First-principles data

When an ordered monolayer of the aminosilane C16H34F3NSi (O-H* + R-SiMe2(NMe2) → O-SiMe2R* + HNMe2, R = 12,12,12-trifluorododecyl) on α-quartz SiO2(0001) with 9.7 geminal silanols per nm² (3.25 molecules per nm², 2 per cell) is calculated with r2SCAN+rVV10 on rev-vdW-DF2 geometries (remark: this kind of calculation missed its lab check; such changes were mostly too negative), the work function change upon coating (vacuum level shift, no band bending) is 0.29 eV.
We ran r2SCAN-D4//ωB97X-D3(BJ) on the unimolecular decomposition of FeS2(g) to FeS(g) and S(g) (remark: not checked against measurements; a ground state's spin is unsure) and found that its ΔE_diss(0 K) is 2.99 eV.
We ran r2SCAN with HSE06 band edges on tantalum replacing boron (TaB) in zinc blende boron monoarsenide (remark: unreliable, as a larger cell changes the relaxation energy greatly) and found that its mean phonon energy E_ph for capture of an electron by the +1 charge state is 45 meV.
When the reaction La* + F* + SiCl4(g) → LaCl* + SiFCl3(g) at a top La atom (originally bonded to 9 F) on (0001) surface of LaF3 (1.33 nm² cell) is calculated with ωB97M-V//r2SCAN+rVV10 (remark: not checked against measurements), the reaction energy of the ligand's uptake is -0.74 eV.
We ran transition-state theory on optB88-vdW//r2SCAN+rVV10 on the reaction O-[C3H9Si]* + Ru(EtCp)2 → O-Ru(EtCp)* + [C3H9Si]EtCp (Ru(EtCp)2 = bis(ethylcyclopentadienyl)ruthenium) at a full inhibitor layer of (dimethylamino)trimethylsilane (bound by SiMe3(NMe2) + H* → SiC3H9* + C2H7N; 3.4 per nm²), less one molecule per cell, on silicon (100)-(2×1) surface in which every dimer carries one OH group and one hydrogen atom (OH always on the same side of the row) (1.18 nm² cell, gas at 10 Pa) (remark: not checked against measurements; from a constrained structure, not a true saddle; with estimated vibrations) and found that its log10 of the first-order rate constant for reaction of the adsorbed species, in s⁻¹, at 250 °C is -36.5.
We ran LAK on r2SCAN geometries on an In atom (bonded to 6 O; 3.80 Å from the defect) at an O vacancy holding one H (charge -1; as H on metal; the missing O was bonded to 3 In and 1 Ga; nearest metals Ga at 1.9 Å, In at 2.6 Å, In at 2.7 Å, In at 3.1 Å and Ga at 3.2 Å) in low-density a-InGaZnO4 (ρ = 5.53 g/cm³) (remark: such values missed their lab check, which had only other elements; a learned potential made the glass; metals trap two of the electrons, and in HSE06 such forms are almost never as stable as charge +1; includes a lasting rearrangement of the glass) and found that its ¹¹⁵In C_Q is 182 MHz.
When the reaction NiCp2(g) + 2 SiH4(g) → NiSi2(s) + 1/2 CpH(g) + 15/4 C2H4(g) is calculated with r2SCAN+rVV10//rev-vdW-DF2 (remark: this method missed its lab check, putting depositions too far uphill), the reaction energy from total electronic energies is -2.30 eV, the free energy change of the reaction at 200 °C, 1 bar of each gas is -2.88 eV, the free energy change of the reaction at 300 °C, 1 bar of each gas is -3.09 eV and the free energy change of the reaction at 400 °C, 1 bar of each gas is -3.30 eV.
When vanadium replacing silicon in alpha-trisilicon tetranitride (on the 6c site with 4 N neighbours at a mean 1.74 Å) is calculated with DFT-HSE06 (remark: this method missed its lab check), the most positive thermodynamically stable charge state is 1 e.
When CH3C(CH)CH3_ads on ruthenium (10-15) is calculated with r2SCAN+rVV10//rev-vdW-DF2 (remark: the same calculation in rev-vdW-DF2 missed its lab check), the formation energy (reference species: CH4(g), H2(g)) is 2.23 eV.
We ran r2SCAN+rVV10 on the reaction HfCl4 → HfCl3* + Cl* (dissociative adsorption) on clean amorphous HfO2 surface (1.19 nm² cell) (remark: one patch of a glass that a learned potential made) and found that its ZPE contribution to E_a (from the adsorbed state) is 0.00 eV, its zero-point energy of the transition state relative to that of the isolated reactants is 0.03 eV and its zero-point correction to the reaction energy (from the separated reactants to the product) is 0.03 eV.
We ran r2SCAN + Landauer transport on interstitial C at the asymmetric 35.4° grain boundary (1 -4 1)/(-11 -4 5) (Σ27) in fcc Cu (site ranked 2 of 65 from the most stable by a learned potential, 1.23 solute atoms per nm²) (remark: this method missed its lab check on pure metals' clean boundaries) and found that its ΔRA relative to the clean boundary is 0.137 fΩ m², its resistance–area product (RA) is 0.304 fΩ m², its average electron reflection coefficient is 25.6 % and its area-normalised Landauer conductance, G/A is 0.8416 ×10¹⁵ S/m².
We ran r2SCAN-D4//ωB97X-D3(BJ) on RhF3⁺ formation from gas-phase RhF4 (e⁻ + RhF4 → RhF3⁺ + F + 2e⁻) (remark: not checked against measurements; a ground state's spin is unsure) and found that its minimum energy thermochemically required for the reaction at 0 K is 14.62 eV.
When CH3I adsorbed on Ni-terminated δ-Ni2Si(100) (axes b < a < c) is calculated with detailed balance with unit sticking on RPBE//rev-vdW-DF2 (remark: the same calculation in rev-vdW-DF2 missed its lab check on binding energies), the desorption rate constant at 200 °C, log10(k/s⁻¹) is 11.7, the desorption rate constant at 300 °C, log10(k/s⁻¹) is 12.3 and the desorption rate constant at 400 °C, log10(k/s⁻¹) is 12.7.
When the reaction CH3CH2CH2CH* → CH3CH2CH2C* + H* on Si-terminated C54-TiSi2(111) is calculated with RPBE//rev-vdW-DF2, the forward barrier E_a,fwd, referenced to the adsorbed reactant is 0.56 eV.
When pseudomorphic Zr on Mg(0001) is calculated with r2SCAN+rVV10, the epitaxial strain vs. relaxed hcp (0001) of the film material (tension > 0) is -1.8 %.
When additional O adatom on Ir(211) already carrying 7.7 O atoms/nm² (1.82 nm² cell) is calculated with RPBE//rev-vdW-DF2 (remark: the same calculation in rev-vdW-DF2 missed its lab check on clean surfaces), the formation energy (reference species: H2O(g), H2(g)) is 1.52 eV.
We ran r2SCAN+rVV10 on the reaction HfCl4 → HfCl3* + Cl* at a full inhibitor layer of HCOOH (bound by HCOOH → CHO2* + ½ H2; 7.4 per nm²) on bare W(110) surface (1.48 nm² cell) (remark: the inhibitors move aside, over an unknown barrier) and found that its transition-state Hf–Cl distance (reacting atoms) is 2.66 Å and its transition-state Cl–W distance (reacting atoms) is 3.36 Å.
When the Σ65 (970)[001] symmetric tilt grain boundary in bcc Mo is calculated with DFT-PBEsol (remark: not checked against measurements), the W_sep is 5.09 J m⁻².
We ran DFT-HSE06 on a C dangling bond on a top-layer C_Si antisite back-bonded to three C atoms near the polar-face SiO2/4H-SiC interface (model 4) (0.9 Å into the 4H-SiC from interface 1, the Si face, (0001), of 4H-SiC against SiO2, total charge 0, reaction: C• + H2 → C-H + H) (remark: one path at one site in one model; this method missed its lab check) and found that its initial-state energy, E_IS, with the lone neutral dangling bond and H2 in the gas phase as the energy zero is 0.20 eV, its transition-state energy relative to the isolated neutral dangling bond and gas-phase H2 is 0.76 eV, its energy of the reaction-path end point relative to the neutral dangling bond and H2 at infinite separation is 0.58 eV and its ΔE_rxn (separated reactants → separated products) is 0.45 eV.
We ran r2SCAN+rVV10 on Pbcn-phase Hf0.5Zr0.5O2 with Si substituting 18.8% of the cations (stress-free, one quasi-random Hf13Zr13Si6O64 cell) and found that its ECN of O is 2.6 and its average first-shell bond length of O is 1.995 Å.
We ran ωB97M-V//ωB97X-D3(BJ) on gaseous WI5 (name: tungsten pentaiodide) (remark: not checked against measurements; unsure, as CCSD(T) disagrees; probably a little low, as the bonds to iodine come out too short) and found that its VDE of the anion is 3.81 eV.
We ran PBEsol on r2SCAN geometries on silver in place of an tungsten atom in amorphous W36Si14N50 (mean over sites) (remark: not checked against measurements; a learned potential made the glass; some hops differ from the host atom's; only 2 sites gave a value; sites were chosen for an easy hop of the host's atom) and found that its binding energy to a neighboring W vacancy (positive = attractive) is 0.59 eV.
We ran CCSD(T)//ωB97X-D3(BJ) on the gas-phase ion-pair formation e⁻ + SnCl(OMe) → Sn(OMe)⁺ + Cl⁻ + e⁻ (remark: not checked against measurements) and found that its minimum energy thermochemically required for the reaction at 0 K is 7.06 eV.
We ran HSE06-D3(BJ)//r2SCAN+rVV10 on the reaction ZrCl2* + F* + SiCl4(g) → ZrCl3* + SiFCl3(g) at a top Zr atom (originally bonded to 6 F) on beta-ZrF4 (-111) (1.80 nm² cell) (remark: not checked against measurements; a state may be metastable) and found that its reaction energy of the ligand's uptake is -0.08 eV.
When the gas-phase dissociative electron attachment e⁻ + MoCp2F → MoCpF + Cp⁻ is calculated with B2GP-PLYP-D3(BJ)//ωB97X-D3(BJ) (remark: not checked against measurements), the minimum energy thermochemically required for the reaction at 0 K is 1.75 eV.
When the fourth transition state in the aqueous cleavage of the Si-O bond of Si(OSiH3)2(NH2)-OSiH3 (a cluster model of silicon oxynitride) by H3PO4 (3 further explicit waters, etchant at 1 mol/L, associative path; at this point: Si-O breaks) is calculated with ωB97M-V/SMD//B3LYP-D4, the Si-O Wiberg bond order (bond to the leaving group) is 0.04, the IAO-derived charge of the silicon center is 1.85 e and the q_IAO(leaving O) is -0.90 e.
When the etch step (*Ge)(*Si)SiF2 + HF(g) → (*Si)SiF3 + *GeH (HF breaking the Si-Ge back bond; once the site has reacted with 1 F2) on Si0.5Ge0.5(100)-(2×1), with one F on each dimer atom (at a site where one Si atom starts bonded to F at 1.59, F at 1.59, Si at 2.34, Ge at 2.38 Å, 1.22 nm² cell) is calculated with ωB97M-V//r2SCAN+rVV10 with a CCSD(T) cluster correction (remark: r2SCAN+rVV10 missed its lab check on barriers; one random arrangement of the alloy), the activation barrier relative to the adsorbed state is 1.72 eV, the transition state energy with respect to the separated reactants is 1.26 eV and the backward reaction barrier is 2.31 eV.
We ran ωB97X-D3(BJ) on gaseous ZnCl2(py) (name: dichloro(pyridine)zinc) and found that its net Hirshfeld charge on the Zn atom is 0.47 e, its Hirshfeld (stockholder) charge of each Cl atom is -0.35 e and its Hirshfeld charge on the pyridine ligand is 0.24 e.
We ran LAK on r2SCAN geometries on an O atom (neighbours Zn at 1.96 Å (which has 3 O), In at 2.16 Å (6 O), In at 2.16 Å (5 O), In at 2.31 Å (6 O); 3.15 Å from the defect) at an O vacancy (charge +1; the missing O was bonded to 1 In and 3 Zn; nearest metals Zn at 1.5 Å, Zn at 2.1 Å, In at 2.5 Å, Zn at 3.5 Å and Ga at 3.6 Å) in amorphous 2:1:2 indium-gallium-zinc oxide (remark: not checked against measurements; a learned potential made the glass; it may ionize in a larger cell; this form is never the stable one in HSE06) and found that its A_iso(¹⁷O) is -29.8 MHz, its smallest-magnitude principal component of the oxygen-17 hyperfine interaction is -24.4 MHz, its intermediate-magnitude ¹⁷O A-tensor principal component is -24.5 MHz and its ¹⁷O hyperfine tensor eigenvalue of greatest magnitude is -40.6 MHz.
We ran HISS on a nitrogen vacancy (VN) in α-gallium mononitride (net spin 1 μB at charge +2 and 0 μB at charge +1) (remark: one charge is never the lowest (negative U); such values missed their lab check) and found that its PL band width W(0 K) for electron capture by the +2 state is 0.43 eV.
We ran r2SCAN+rVV10 on the reaction Ru(EtCp)2 → C14H17Ru* + H* (by C-H scission, on the surface's metal atoms; Ru(EtCp)2 = bis(ethylcyclopentadienyl)ruthenium) at a full inhibitor layer of dichlorodimethylsilane (bound by SiMe2Cl2 → SiC2H6Cl* + Cl*; 1.7 per nm²), less one molecule per cell, on clean TiN(100) (1.78 nm² cell) (remark: not checked against measurements; its electronic state is in doubt; other bonds change too) and found that its ΔE, separated reactants → adsorbed products is -0.32 eV.
When oxygen vacancy in amorphous In–Ga–Zn–O (In:Ga:Zn = 2:1:1) (mean over sites, Fermi level at the conduction band minimum, against ½O2) is calculated with DFT-r2SCAN (remark: a learned potential made the glass; not checked against measurements; some of its traps are shallow in r2SCAN, and may ionise in a larger cell), the formation energy in charge state 0 is 3.63 eV.